* intermetallic Ca<sub>3</sub>Zn<sub>8</sub>In [#160]: r²SCAN bulk modulus B<sub>0</sub> 56 GPa
* CaMg4Rh2 [P42/mnm]: r²SCAN shortest Mg–Rh distance 2.67 Å, shortest Ca–Rh distance 3.02 Å
* Mn<sub>4</sub>Se<sub>3</sub>S<sub>2</sub> [#12]: r²SCAN electric field gradient V<sub>zz</sub> at S 3.98 ×10²¹ V/m², asymmetry parameter of the electric field gradient at S 0.82, modulus of the sulfur nuclear quadrupole coupling e²Qq/h 6.68 MHz, highest ν<sub>NQR</sub>(S) 3.70 MHz
* intermetallic LaNi<sub>2</sub>Ir [#160]: r²SCAN maximum ρλ over the transport axes 30.1 ×10⁻¹⁶ Ω m²
* C<sub>12</sub>H<sub>22</sub>N<sub>10</sub>O<sub>8</sub> [#2]: r2SCAN+rVV10 effective mass of holes in a direction inclined at 22° to [111] 12 m₀, effective mass of holes in a direction inclined at 15° to [1−10] 22 m₀, effective mass of holes in a direction inclined at 11° to [10−1] 40 m₀
* CaFe2O4-type BaHo<sub>2</sub>O<sub>4</sub>: r²SCAN m*<sub>h</sub>,∥c 2.1 m₀, m<sub>h</sub>* along b 2.5 m₀, a-axis hole effective mass 5.9 m₀
* K<sub>2</sub>Cr<sub>2</sub>SiSe<sub>6</sub> [#12]: HSE06 calculated E<sub>g</sub>^dir 2.20 eV
* yttrium ruthenium iodide (Y<sub>6</sub>RuI<sub>10</sub>) [#2]: r2SCAN+rVV10 m*<sub>DOS</sub> (electrons) 6.7 m₀, effective density of states at the conduction band edge at room temperature 4.3e+20 cm⁻³, energy difference between the first and second conduction bands 0.50 eV, hole effective mass 2.0 m₀, m*<sub>DOS</sub>,h 3.6 m₀, effective DOS N<sub>v</sub> (T = 300 K) 1.7e+20 cm⁻³
* C<sub>16</sub>H<sub>12</sub>N<sub>2</sub>O<sub>5</sub>Zn [#4]: r2SCAN+rVV10 electric field gradient V<sub>zz</sub> at Zn 1.86 ×10²¹ V/m², asymmetry parameter of the electric field gradient at Zn 1, modulus of the zinc nuclear quadrupole coupling e²Qq/h 5.49 MHz, highest ν<sub>NQR</sub>(Zn) 1.45 MHz
* intermetallic Cu<sub>5</sub>Au [#8]: r²SCAN copper 3d density of states at the Fermi energy per eV per copper atom 0.097, gold 5d density of states at the Fermi energy per eV per gold atom 0.093
* PbNi<sub>3</sub>(P<sub>2</sub>O<sub>7</sub>)<sub>2</sub> [#14]: r2SCAN+U Ni-projected spin moment magnitude from a calculation with spin-orbit coupling 1.74 μB
* strontium gallium silicide (Sr<sub>2</sub>Ga<sub>2</sub>Si) [#12]: r²SCAN interband part of Im ε(ω) at a photon energy of 0.5 eV 29, interband part of Im ε(ω) at a photon energy of 0.75 eV 19, interband part of Im ε(ω) at a photon energy of 1 eV 13, interband part of Im ε(ω) at a photon energy of 1.25 eV 14, interband part of Im ε(ω) at a photon energy of 1.5 eV 15, interband part of Im ε(ω) at a photon energy of 2 eV 16